First-principles data

An O atom (in C2H8GaHfO3; bonded to H, Hf and Ga) of the adsorbed product of the step Hf-O-H* + GaMe3 → Hf-O-GaMe2* + CH4 (earlier: HfCl4 binds at O-H and loses Cl as HCl, then H2O replaces the grafted group's Cl with OH, releasing HCl (three times)) on α-cristobalite SiO$_{2}$(101) slab with single (Q3) silanols at a coverage of 4.9 nm⁻² (coverage 0.61 per nm²) was studied in r2SCAN on r2SCAN+rVV10 geometries (remark: the product may have lower forms), where its Bader charge of O (ground state) equals -1.31 e, its Bader charge of O (with the core hole, counting its charge) equals -0.78 e and its adsorbate's gain of Bader electrons with the core hole (which overstates the charge transfer) equals 0.15.
An H atom (neighbours Ga at 1.74 Å (which has 4 O), In at 1.97 Å (4 O); nearest O at 2.45 and 2.50 Å) at an O vacancy holding two H (charge 0; as two H on metals; the missing O was bonded to 2 In and 2 Ga; nearest metals Ga at 1.8 Å, In at 2.1 Å, Ga at 2.4 Å, In at 2.5 Å and In at 3.6 Å) in a-InGaZnO$_{4}$ cooled at a rate of 270 × 10¹² K/s was studied in HSE06 on r2SCAN geometries (remark: such values missed their lab check, which had only other elements; a learned potential made the glass), where its quadrupole coupling C_Q of ²H equals 0.072 MHz and its field-gradient asymmetry η equals 0.05.